First-principles data

Calculations on the (100) face of Cu2LaP2 (P4/nmm, No. 129) (6.3 Å film) with DFT-r2SCAN yield a DOS within ~0.2 eV of EF of 0.372 states/eV per atom.